First-principles data

Within HSE06, Si on Hf's site next to interstitial H in monoclinic HfO2 (space group P21/c) (charge 0, spin 1/2, about C1 symmetry, nucleus: Si with 3 O at 1.64 to 1.67 Å, part of the defect and with the most spin) (remark: this charge is never the stable one; the isotropic part lacks core polarization) is found to have a smallest-magnitude principal value of the ²⁹Si hyperfine tensor of -1047 MHz, a ²⁹Si principal hyperfine coupling constant (intermediate in magnitude) of -1049 MHz and a largest-magnitude principal component of A(²⁹Si) of -1216 MHz.